Calculated properties

When the Nb(001)/Pca2_1-Hf₀.₅Zr₀.₅O₂(001)/Nb(001) junction in short circuit (8 cation planes thick, ordered alloy, bcc Nb strained to fit the film, abrupt single-domain model, polarization counted from cubic fluorite, at the interface that the polarization points toward) is calculated with r2SCAN+rVV10 (remark: not checked against measurements), the areal density of contacts from the film's Zr to the electrode's Nb is 17.0 per nm², the shortest length of contacts from the film's Zr to the electrode's Nb is 2.90 Å and the mean length of contacts from the film's Zr to the electrode's Nb is 3.50 Å.